At the r2SCAN level, BaCu2Ga (P63/mmc) shows an electron occupation of the 5p subshell per barium atom of 6.0, a band center ε_5p − EF of occupied Ba states of -14.11 eV, an electron occupation of the 3d subshell per copper atom of 9.8, a band center ε_3d − EF of occupied Cu states of -3.13 eV, an electron occupation of the 4s subshell per gallium atom of 1.4 and a band center ε_4s − EF of occupied Ga states of -6.64 eV.
According to r2SCAN, full-Heusler Co2MnAl has an electron occupation of the 3d subshell per cobalt atom of 8.0, a band center ε_3d − EF of occupied Co states of -1.62 eV, an electron occupation of the 3d subshell per manganese atom of 5.8, a band center ε_3d − EF of occupied Mn states of -2.12 eV, an electron occupation of the 3p subshell per aluminum atom of 2.6 and a band center ε_3p − EF of occupied Al states of -3.45 eV.
At the r²SCAN+rVV10 level, C14H10Li2O6 (P21/c) shows an electron occupation of the 1s subshell per hydrogen atom of 0.6, an occupied H 1s band center relative to the valence band maximum of -6.38 eV, an electron occupation of the 2p subshell per carbon atom of 2.6, an occupied C 2p band center relative to the valence band maximum of -5.18 eV, an electron occupation of the 2p subshell per oxygen atom of 4.9 and an occupied O 2p band center relative to the valence band maximum of -4.10 eV.
According to r2SCAN, Y2Si (Pnma) has an electron occupation of the 4d subshell per yttrium atom of 2.1, a band center ε_4d − EF of occupied Y states of -1.93 eV, an electron occupation of the 3p subshell per silicon atom of 3.2 and a band center ε_3p − EF of occupied Si states of -2.35 eV.
According to r2SCAN, CoAsTe (P21/c) has an electron occupation of the 3d subshell per cobalt atom of 7.9, a band center ε_3d − EF of occupied Co states of -2.17 eV, an electron occupation of the 4s subshell per arsenic atom of 1.7, a band center ε_4s − EF of occupied As states of -11.35 eV, an electron occupation of the 4p subshell per arsenic atom of 3.5 and a band center ε_4p − EF of occupied As states of -3.81 eV.
At the r²SCAN+rVV10 level, RbAg2CuBr4 (Pmn21) shows an electron occupation of the 4p subshell per bromine atom of 5.6 and an occupied Br 4p band center relative to the valence band maximum of -3.52 eV.
At the r2SCAN level, EuPt4B (P6/mmm) shows an electron occupation of the 2p subshell per boron atom of 2.5 and a band center ε_2p − EF of occupied B states of -5.26 eV.
According to r²SCAN+U, CdNpVO6 (C2/c) has an electron occupation of the 3d subshell per vanadium atom of 2.9, an occupied V 3d band center relative to the valence band maximum of -4.39 eV, an electron occupation of the 2p subshell per oxygen atom of 4.7 and an occupied O 2p band center relative to the valence band maximum of -3.30 eV.
At the r²SCAN+rVV10 level, RbHg2BSe4 (I222) shows an electron occupation of the 4p subshell per rubidium atom of 6.0, an occupied Rb 4p band center relative to the valence band maximum of -10.24 eV, an electron occupation of the 5d subshell per mercury atom of 9.9, an occupied Hg 5d band center relative to the valence band maximum of -6.72 eV, an electron occupation of the 2p subshell per boron atom of 2.3 and an electron occupation of the 4p subshell per selenium atom of 4.6.
According to r2SCAN, La2RuPt3As4 (P-4m2) has an electron occupation of the 5d subshell per platinum atom of 8.8, a band center ε_5d − EF of occupied Pt states of -4.18 eV, an electron occupation of the 4s subshell per arsenic atom of 1.6, a band center ε_4s − EF of occupied As states of -11.91 eV, an electron occupation of the 4p subshell per arsenic atom of 3.5 and a band center ε_4p − EF of occupied As states of -4.59 eV.
According to r2SCAN, In3Ga3Sn (P63/m) has an electron occupation of the 4p subshell per gallium atom of 1.7, a band center ε_4p − EF of occupied Ga states of -3.98 eV, an electron occupation of the 5s subshell per tin atom of 1.5, a band center ε_5s − EF of occupied Sn states of -6.45 eV, an electron occupation of the 5p subshell per tin atom of 2.3 and a band center ε_5p − EF of occupied Sn states of -3.25 eV.
According to r2SCAN, K3Ba2CeO6 (C2/m) has an electron occupation of the 3p subshell per potassium atom of 6.0, a band center ε_3p − EF of occupied K states of -12.41 eV, an electron occupation of the 5p subshell per barium atom of 5.9, a band center ε_5p − EF of occupied Ba states of -10.42 eV, an electron occupation of the 5d subshell per cerium atom of 1.5 and a band center ε_5d − EF of occupied Ce states of -1.64 eV.
According to r2SCAN, Sc4AgAu2Zn (R-3m) has an electron occupation of the 3d subshell per zinc atom of 9.9 and a band center ε_3d − EF of occupied Zn states of -7.41 eV.
According to r²SCAN+rVV10, C15H9BrClN2O3Re (P-1) has an electron occupation of the 2p subshell per carbon atom of 2.6, an occupied C 2p band center relative to the valence band maximum of -5.29 eV, an electron occupation of the 2p subshell per oxygen atom of 4.4, an occupied O 2p band center relative to the valence band maximum of -5.79 eV, an electron occupation of the 4p subshell per bromine atom of 5.6 and an occupied Br 4p band center relative to the valence band maximum of -1.24 eV.
At the r2SCAN level, AgPtPuO6 (P-31c) shows an electron occupation of the 4d subshell per silver atom of 9.7, an occupied Ag 4d band center relative to the valence band maximum of -2.19 eV, an electron occupation of the 5d subshell per platinum atom of 7.5, an occupied Pt 5d band center relative to the valence band maximum of -4.88 eV, an electron occupation of the 6d subshell per plutonium atom of 1.5 and an occupied Pu 6d band center relative to the valence band maximum of -5.32 eV.
According to r2SCAN, Ti5C3As2 (R-3m) has an electron occupation of the 4p subshell per arsenic atom of 3.7 and a band center ε_4p − EF of occupied As states of -3.56 eV.
At the r2SCAN level, Ta2V3Cr (R-3m) shows an electron occupation of the 5d subshell per tantalum atom of 4.0, a band center ε_5d − EF of occupied Ta states of -1.56 eV, an electron occupation of the 3d subshell per vanadium atom of 4.0, a band center ε_3d − EF of occupied V states of -1.32 eV, an electron occupation of the 3d subshell per chromium atom of 5.3 and a band center ε_3d − EF of occupied Cr states of -1.38 eV.
At the r²SCAN+rVV10 level, C14H13CuN2O6P (P-1) shows an electron occupation of the 2p subshell per nitrogen atom of 3.6, an occupied N 2p band center relative to the valence band maximum of -5.27 eV, an electron occupation of the 1s subshell per hydrogen atom of 0.6, an occupied H 1s band center relative to the valence band maximum of -6.15 eV, an electron occupation of the 3d subshell per copper atom of 9.2 and an occupied Cu 3d band center relative to the valence band maximum of -1.98 eV.
According to r2SCAN, Sc3RhCu2 (P-3m1) has an electron occupation of the 3d subshell per scandium atom of 1.9, a band center ε_3d − EF of occupied Sc states of -2.15 eV, an electron occupation of the 4d subshell per rhodium atom of 8.4, a band center ε_4d − EF of occupied Rh states of -2.82 eV, an electron occupation of the 3d subshell per copper atom of 9.7 and a band center ε_3d − EF of occupied Cu states of -3.39 eV.
According to r2SCAN, ordered Cr2Se1.5S1.5 (R3) has an electron occupation of the 3d subshell per chromium atom of 4.7, an occupied Cr 3d band center relative to the valence band maximum of -2.37 eV, an electron occupation of the 4p subshell per selenium atom of 4.6, an occupied Se 4p band center relative to the valence band maximum of -2.93 eV, an electron occupation of the 3p subshell per sulfur atom of 4.7 and an occupied S 3p band center relative to the valence band maximum of -3.35 eV.
At the r2SCAN level, Sc5Cu4Au (P4/mmm) shows an electron occupation of the 3d subshell per scandium atom of 1.9, a band center ε_3d − EF of occupied Sc states of -1.96 eV, an electron occupation of the 3d subshell per copper atom of 9.7, a band center ε_3d − EF of occupied Cu states of -3.35 eV, an electron occupation of the 5d subshell per gold atom of 9.6 and a band center ε_5d − EF of occupied Au states of -5.29 eV.
According to r2SCAN, SrSi(AsO4)2 (C2/m) has an electron occupation of the 2p subshell per oxygen atom of 5.0 and an occupied O 2p band center relative to the valence band maximum of -2.69 eV.
At the r2SCAN level, ordered NiGa0.5Al0.5 (P4/mmm) shows an electron occupation of the 3d subshell per nickel atom of 8.9, a band center ε_3d − EF of occupied Ni states of -2.31 eV, an electron occupation of the 4s subshell per gallium atom of 1.1, a band center ε_4s − EF of occupied Ga states of -7.92 eV, an electron occupation of the 4p subshell per gallium atom of 2.4 and a band center ε_4p − EF of occupied Ga states of -4.75 eV.
At the r2SCAN level, CaZn2AlSi (Imm2) shows an electron occupation of the 3d subshell per zinc atom of 9.9, a band center ε_3d − EF of occupied Zn states of -7.95 eV, an electron occupation of the 3p subshell per aluminum atom of 2.9, a band center ε_3p − EF of occupied Al states of -3.87 eV, an electron occupation of the 3p subshell per silicon atom of 3.8 and a band center ε_3p − EF of occupied Si states of -3.36 eV.
At the r²SCAN+rVV10 level, PH2F3 (Cmc21) shows an electron occupation of the 3p subshell per phosphorus atom of 1.7, an occupied P 3p band center relative to the valence band maximum of -4.88 eV, an electron occupation of the 1s subshell per hydrogen atom of 1.0, an occupied H 1s band center relative to the valence band maximum of -3.15 eV, an electron occupation of the 2p subshell per fluorine atom of 5.6 and an occupied F 2p band center relative to the valence band maximum of -3.10 eV.
At the r2SCAN level, Ta3Ru2Pt (Pmma) shows an electron occupation of the 5d subshell per tantalum atom of 3.9, a band center ε_5d − EF of occupied Ta states of -3.04 eV, an electron occupation of the 4d subshell per ruthenium atom of 7.3, a band center ε_4d − EF of occupied Ru states of -3.06 eV, an electron occupation of the 5d subshell per platinum atom of 8.8 and a band center ε_5d − EF of occupied Pt states of -4.56 eV.
According to r2SCAN, AgAs2O6 (C2/c) has an electron occupation of the 2p subshell per oxygen atom of 4.9 and an occupied O 2p band center relative to the valence band maximum of -3.42 eV.
At the r²SCAN+rVV10 level, C5H9N9O2S (P-1) shows an electron occupation of the 2p subshell per carbon atom of 2.7, an occupied C 2p band center relative to the valence band maximum of -5.31 eV, an electron occupation of the 1s subshell per hydrogen atom of 0.6, an occupied H 1s band center relative to the valence band maximum of -5.89 eV, an electron occupation of the 2p subshell per oxygen atom of 4.6 and an occupied O 2p band center relative to the valence band maximum of -3.88 eV.
According to r2SCAN, ordered LaGe1.5Si0.5 (Pmm2) has an electron occupation of the 5d subshell per lanthanum atom of 2.1, a band center ε_5d − EF of occupied La states of -2.43 eV, an electron occupation of the 4f subshell per lanthanum atom of 0.2, a band center ε_4f − EF of occupied La states of -1.41 eV, an electron occupation of the 4s subshell per germanium atom of 1.4 and a band center ε_4s − EF of occupied Ge states of -8.70 eV.
According to r2SCAN, CmCu2P2 (P-3m1) has a number of electrons in occupied 6d states per curium atom of 2.4, a number of electrons in occupied 5f states per curium atom of 7.1, a Cm 5f band centre vs. EF (occupied states) of -2.92 eV, an electron occupation of the 3d subshell per copper atom of 9.7, a band center ε_3d − EF of occupied Cu states of -3.04 eV and an electron occupation of the 3p subshell per phosphorus atom of 4.0.
At the r2SCAN level, Zn2Sn3O8 (P63mc) shows an electron occupation of the 3d subshell per zinc atom of 10, an occupied Zn 3d band center relative to the valence band maximum of -4.06 eV, an electron occupation of the 5s subshell per tin atom of 0.7, an occupied Sn 5s band center relative to the valence band maximum of -6.37 eV, an electron occupation of the 5p subshell per tin atom of 0.9 and an occupied Sn 5p band center relative to the valence band maximum of -3.75 eV.
At the r²SCAN+rVV10 level, ordered NbTe1.5S0.5 (P3m1) shows an electron occupation of the 4d subshell per niobium atom of 4.2, a band center ε_4d − EF of occupied Nb states of -2.54 eV, an electron occupation of the 5s subshell per tellurium atom of 1.8, a band center ε_5s − EF of occupied Te states of -11.10 eV, an electron occupation of the 5p subshell per tellurium atom of 4.1 and a band center ε_5p − EF of occupied Te states of -2.72 eV.